[DFT (PBEsol)] tetragonal InGa₂AlAs₄ (P4̄2m), Pb on the In site (Pb_In), 1 in 4: substitutional energy = 1.4 eV
[WC] rhombohedral Ba₂CaBiO₆ (R3̄), neutral missing Ba atom (V_Ba), 30-atom cell: average DOS within approximately ±0.4 eV of the Fermi level = 0.976 states/eV per atom
[DFT (r2SCAN)] rhombohedral NiTeO₂ (R3̄m), C on the O site (C_O), 1 in 16: average DOS within approximately ±0.4 eV of the Fermi level = 0.222 states/eV per atom, spin polarization ratio near the Fermi energy = 2.05 %, M_tot per cell = 2.254 Bohr magnetons, largest local spin magnetic moment μ_spin = 1.632 Bohr magnetons
[HSEsol] orthorhombic AlB₇Sb₈ (Imm2): calculated band-gap energy = 0.8 eV
[PET-OMat-S (machine-learned potential)] triclinic InGaAl₂B₂P₆ (P1): formation energy = -0.3 eV atom⁻¹
[SOGGA] orthorhombic Cs₄Ag₂PBi (Amm2), neutral interstitial Bi (Biᵢ), 32-atom cell, from the pure elements (remark: doubtful: it includes the strain energy of another functional's geometry): defect formation energy = 0.7 eV
[MS0] Ga3PAsSb (Cm), Bi substituting for Sb (site 2 of 2), 12.5% Bi: calculated occupied-unoccupied gap = 0.000 eV
[HISS+SOC] orthorhombic WMoS₃Se (Pmc2₁), freestanding sheet, 1 layer (remark: doubtful): electron affinity χ = 4.2 eV
[r²SCAN+rVV10] tetragonal IrIn₂ (I4/mcm), (101) face, 6.4 Å film: surface energy per unit area = 1.1 J m-2
[DFT (PBEsol)] cubic NaRhF₆ (Fm3̄m), (001) face, 12.5 Å film: work function φ = 7.7 eV
[r²SCAN+D3(BJ)] cubic Ca₂NH (Fd3̄m), (110) face, 8.8 Å film: valence band maximum below the vacuum level = 2.3 eV
[DFT (r2SCAN)] trigonal Y₃AgAl₃Ge₂ (P31m), neutral missing Y atom (V_Y), 27-atom cell: avg. 1NN radial relaxation around the defect (+ outward, − inward) = -0.042 Å, maximum host-atom displacement Δr_max = 0.308 Å